InGaZnO₄ in a low-density amorphous state at 5.53 g/cm³, Ga atom (bonded to 5 O at 1.84 to 2.27 Å), quenched, defect-free, sample ID 1 by LAK on r2SCAN geometries (remark: such values missed their lab check; a learned potential made the glass) -> quadrupole coupling C_Q of ⁷¹Ga -20.8 MHz